First-principles data

1. the gas-phase protolysis Ni(EtCp)2 + CH3OH → Ni(CH3O)(EtCp) + EtCpH, EtCpH: 1-ethylcyclopentadiene: ωB97M-V//ωB97X-D3(BJ) Eckart-barrier tunneling enhancement factor at the highest saddle point at 100 °C 1, Eckart-barrier tunneling enhancement factor at the highest saddle point at 200 °C 1, Eckart-barrier tunneling enhancement factor at the highest saddle point at 300 °C 1, Eckart-barrier tunneling enhancement factor at the highest saddle point at 400 °C 1
2. amorphous gallium-zinc oxide (1:1 Ga:Zn), O atom (neighbours Ga at 1.91 Å (which has 5 O), Zn at 2.01 Å (5 O), Zn at 2.06 Å (4 O), Zn at 2.07 Å (4 O); 2.72 Å from the defect) at an O vacancy (charge 0; the missing O was bonded to 2 Ga and 1 Zn; nearest metals Ga at 1.5 Å, Ga at 1.6 Å, Zn at 2.3 Å, Zn at 3.3 Å and Ga at 3.6 Å), smeared by 1 eV, energy axis anchored to the peak position measured for ZnO: LAK with a full core hole on r2SCAN geometries (remark: such values missed their lab check; a learned potential made the glass) rising-edge energy at 0.25 Mb in the O K-edge absorption spectrum 531.75 eV, centroid energy of the O K-edge absorption spectrum between 528 and 548 eV 538.83 eV, location of the 1st of 2 maxima in the O K-edge absorption cross-section 534.5 eV, energy of the 2nd of 2 maxima in the oxygen K-edge X-ray absorption spectrum 540.3 eV
3. the aqueous cleavage of the Si-N bond of Si(NH2)2(OH)-NHSiH3 (a cluster model of silicon nitride) by acid hydrolysis with H3O⁺, 6 further explicit waters, etchant at 1 mol/L, associative path: ωB97M-V/C-PCM//B3LYP-D4 (remark: this method missed its lab check) Gibbs free energy of the reactant complex relative to the separated reactants at 25 °C -24.8 kJ/mol, Gibbs free energy of the first transition state (Si-O bond formation) relative to the separated reactants at 25 °C 1.0 kJ/mol, ΔG of the first intermediate (adduct) vs. separated reactants at 25 °C -18.0 kJ/mol, G(TS2, 2 H transfers) − G(separated reactants) at 25 °C -7.4 kJ/mol, G_rel of intermediate 2 (adduct, 25 °C, reference: reactants at infinite separation) -13.7 kJ/mol, Gibbs free energy change for forming the third intermediate (adduct) from the isolated reactants at 25 °C -66.7 kJ/mol
4. amorphous In-Ga-Zn oxide (In:Ga:Zn = 1:4:1), O atom (bonded to 3 Ga; 3.75 Å from the defect) at an O vacancy holding two H (charge 0; as two H on metals; the missing O was bonded to 3 Ga; nearest metals Ga at 2.1 Å, Ga at 2.3 Å, Ga at 2.9 Å, Zn at 3.0 Å and Ga at 3.2 Å): DFT (r2SCAN) (remark: not checked against measurements; a learned potential made the glass; includes a lasting rearrangement of the glass; with the core hole its sign may differ) initial-state oxygen 1s core-electron binding energy minus its mean value in the film without defects 0.16 eV, initial-state contribution to the O 1s binding energy shift, referenced to the same atom with no defect present -0.27 eV
5. reaction Ir(MeCp)(chd)* + O* → Ir(chd)* + cyclo[C(CH3)(O)CHCHCHCH]* on Ir(111) precovered with 7.4 O per nm², 1.61 nm² cell, chd: 1,3-cyclohexadiene: r2SCAN+rVV10//rev-vdW-DF2 (remark: the same calculation in rev-vdW-DF2 missed its lab check on clean surfaces' barriers; an adsorbed state may be short-lived; the path may rise further; only an estimate, as no saddle converged) Ea relative to separately adsorbed reactants 2.26 eV
6. adsorbed Al(CH₃)₃ on Al-terminated Al₃Ta(110) carrying 8.6 pre-adsorbed Cl per nm², in-plane cell area 1.4 nm²: optB88-vdW//rev-vdW-DF2 (remark: the same calculation in rev-vdW-DF2 missed its lab check on clean surfaces; the surface itself rearranges; the layer rearranges into a lower form than its reference; an adsorbed state may be short-lived; the layer has a lower arrangement that the search missed; may include a further rebuilding of the surface; it binds differently on the clean surface) ΔE_ads relative to the clean surface (positive = weaker adsorption) 0.43 eV
7. H interstitial near the interface of pseudomorphic In₀.₅Ga₀.₅As with InP(001), 3.4 Å deep on the InP side of interface 1, q = +1 bonds to 1 P, q = -1 bonds to 1 In: hybrid DFT (HSE06) (remark: one site in one model; its depth differs with its charge; this method missed its lab check) effective correlation energy U (negative for negative-U behavior), charge state 0 -0.60 eV
8. the aqueous equilibrium [Ca(C2H7O7P2)(H2O)5]⁺ ⇌ [Ca(C2H6O7P2)(H2O)5] + H⁺, ligand, in any protonation state: 1-hydroxyethane-1,1-diphosphonate: ωB97M-V/C-PCM//B3LYP-D4 with no outer waters and a literature proton hydration energy (remark: the same calculation in ωB97M-V/SMD missed its lab check) acid dissociation constant (pKa) at 25 °C -0.2
9. interface diffusion of C along the Ir(111)‖3C-SiC(111) coincidence interface (Si-terminated 3C-SiC), coincidence-site match of 4:3 surface cells, θ = 30°, SiC strain 1.9%, 1.9%: RPBE (remark: the same calculation in r2SCAN missed its lab check; an idealized interface) ΔE for moving the solute from its most stable bulk Ir site to the segregation site (negative = downhill) -0.76 eV
10. initially bare (110) surface of rutile GeO₂ after exchanging 0.9 oxygen atoms per square nanometer for 2 fluorine atoms apiece, surface area of 1.07 nm² per cell: r2SCAN+rVV10 (remark: sensitive to the slab's thickness) average Bader charge on added F atoms coordinated to 2 Ge -0.73 e, mean F-Ge bond length for added fluorine bonded to 2 Ge 1.941 angstrom
11. amorphous indium-zinc oxide (2:1 In:Zn), In atom (bonded to 5 O at 2.05 to 2.19 Å), defect-free quenched configuration #7: LAK on r2SCAN geometries (remark: such values missed their lab check, which had only other elements; a learned potential made the glass; the sign means little, as η is near 1) ¹¹⁵In NMR quadrupolar coupling parameter C_Q 193 MHz
12. a single Ta adatom on bare α-Al2O3(0001): transition-state theory on PBEsol with r2SCAN+rVV10's prefactor (remark: the same calculation in r2SCAN+rVV10 missed its lab check on barriers; assumes that the spin changes freely along the path) single-path hopping rate in the most favourable direction at 25 °C 5.5e-12 s⁻¹, single-path hopping rate in the most favourable direction at 100 °C 3.7e-07 s⁻¹, single-path hopping rate in the most favourable direction at 250 °C 0.12 s⁻¹, single-path hopping rate in the most favourable direction at 400 °C 130 s⁻¹
13. aqueous wet-etch step in which water breaks the Si-Cl bond of the post-halogen-etch silicon model cluster Si(SiH₃)₃-Cl, model with 2 extra explicit waters, reacting associatively in pure water: PBE0-D3(BJ)/SMD//B3LYP-D4 (remark: this method missed its lab check; the change with temperature is unreliable) base-10 logarithm of the per-bond Eyring rate (s⁻¹) in neat water at 80 °C 6.7, base-10 logarithm of the per-bond Eyring rate (s⁻¹) in neat water at 160 °C 6.2
14. Si(C₂H₅)(CH₃)₂-OSiH₃ (a model compound for silanized oxides or low-k films) undergoing Si–O cleavage by HF₂⁻ in aqueous medium, plus 3 explicit H2O, etchant conc. 1 M, proceeding associatively: ωB97M-V/C-PCM//B3LYP-D4 (remark: this method missed its lab check; the change with temperature is unreliable) common logarithm of the transition-state theory (TST) rate per bond per second in 1 molar etchant at 80 °C -2.5
15. amorphous indium gallium zinc oxide with an atomic ratio of In:Ga:Zn = 3:2:1, O atom (bonded to 2 In and 1 Ga; 2.66 Å from the defect) at an O vacancy holding one H (charge -1; as H on metal; the missing O was bonded to 1 In, 2 Ga and 1 Zn; nearest metals Ga at 1.8 Å, In at 1.9 Å, Ga at 2.3 Å, Zn at 2.3 Å and Ga at 3.5 Å): HSE06 on r2SCAN geometries (remark: such values missed their lab check; a learned potential made the glass; metals trap two of the electrons, and in HSE06 such forms are almost never as stable as charge +1) C_Q (e²qQ/h) of ¹⁷O 5.42 MHz
16. amorphous In-Ga-Zn oxide (In:Ga:Zn = 1:3:2), O atom (neighbours Ga at 1.80 Å (which has 4 O), Zn at 1.94 Å (4 O), Zn at 1.98 Å (4 O)), defect-free, quenched sample 8, 1 eV broadening, energy scale calibrated to ZnO's measured peak: r2SCAN with half a core hole (remark: such values missed their lab check; a learned potential made the glass) rising-edge energy at 0.25 Mb in the O K-edge absorption spectrum 532.26 eV, centroid energy of the O K-edge absorption spectrum between 528 and 548 eV 538.86 eV, location of the 1st of 2 maxima in the O K-edge absorption cross-section 537.9 eV, energy of the 2nd of 2 maxima in the oxygen K-edge X-ray absorption spectrum 543.1 eV
17. titanium monosilicide [Pnma, #62], cleavage along the (101) plane, FeB-type structure, b < c < a setting, cleaved across a 0.38 Å interplanar gap, Ti-terminated on both faces: DFT (r2SCAN) (remark: r2SCAN probably overstates the clean faces' magnetism) unrelaxed separation energy at an opening displacement of 1.4 Å 3.499 J/m2, unrelaxed separation energy at an opening displacement of 1.9 Å 4.182 J/m2, unrelaxed separation energy at an opening displacement of 2.6 Å 4.663 J/m2, unrelaxed separation energy at an opening displacement of 3.6 Å 4.979 J/m2, unrelaxed cleavage energy at full separation 5.170 J/m2
18. wurtzite GaN [P63mc], P on N's site next to a vacancy of N, charge +1, C1 symmetry, local vibrational mode: the 3rd highest of 3, mainly a stretch of Ga-P, in a phonon gap: HSE06 at r2SCAN's lattice (remark: its lab check passed, but had no case like this) harmonic wavenumber 448 cm^-1
19. titanium disilicide [Cmcm, #63], Zr on the Si site, most favorable crystallographically distinct site: optB86b-vdW on r2SCAN geometries (remark: not checked against measurements) solution energy of Zr relative to bulk Zr and bulk Si 0.94 eV
20. the reaction SiF4* → SiF3* + F* on NiSi(010): non-spin-polarized r2SCAN+rVV10//rev-vdW-DF2 in VASP (remark: the same calculation in rev-vdW-DF2 missed its lab check; these minima needn't be the lowest) Ea,fwd (from the adjacent pre-TS minimum) 0.689 eV, reverse activation barrier from the local minimum immediately after the transition state 1.639 eV
21. hexagonal La2O3 [P-3m1], Ge on La's site next to N on O's site, charge +1, spin 1/2, on the O site with 4 La at a mean 2.39 Å, about C1 symmetry, nucleus: La with 6 O at 2.35 to 2.75 Å and 1 N at 2.61 Å, 2.61 Å from the atom with the most spin: hybrid DFT (HSE06) (remark: this charge is never the stable one; the isotropic part lacks core polarization) A_iso(¹³⁹La) 2.57 MHz, axial component T of the ¹³⁹La A-tensor (A∥ = a_iso + 2T) 7.66 MHz
22. amorphous indium-gallium oxide (2:1 In:Ga), Ga atom (bonded to 5 O; 3.57 Å from the defect) at an O vacancy (charge +2; the missing O was bonded to 3 In; nearest metals In at 2.3 Å, In at 2.6 Å, Ga at 2.9 Å, In at 3.3 Å and Ga at 3.4 Å): HSE06 on r2SCAN geometries (remark: such values missed their lab check; a learned potential made the glass) nuclear quadrupole coupling constant C_Q of ⁷¹Ga 15.2 MHz
23. clean Si(001)-2x1 with its in-plane lattice constant changed by +1.5%, reaction Ge (adatom) + Si (top layer) → Ge (top layer) + Si (adatom) (an adatom's exchange into the top layer), A = 2.44 nm² per surface cell: RPBE//r2SCAN+rVV10 (remark: not checked against measurements; a bare dimer is flat rather than buckled in some state; a spin crossing wasn't calculated; its electronic state is in doubt; on this stretched face a flat dimer may be lower) kinetic barrier, largest minimum-to-TS energy rise 1.24 eV
24. otherwise clean GaAs(001) with the α variant of the centred 4×4 reconstruction, reaction PH3(g) + Cl* → PH2* + HCl(g) (exchange with a surface group; the molecule's H atom bonds to the surface group's Cl atom, and the rest of the molecule stays on the surface) at a surface Ga atom, neighbouring As bonded to H, the block's central dimer, 1.28 nm² in-plane cell: rev-vdW-DF2//r2SCAN+rVV10 (remark: not checked against measurements; includes a rearrangement after desorption) desorption energy of the gas-phase product -0.12 eV